Computed values

[rev-vdW-DF2] AlBP2 (Cmm2, orthorhombic): volume = 20.3 Å³ per atom
[PBEsol] TiTaCo2Si2 (Pmn21, orthorhombic), +1% [001] uniaxial strain: volume = 12.8 Å³ per atom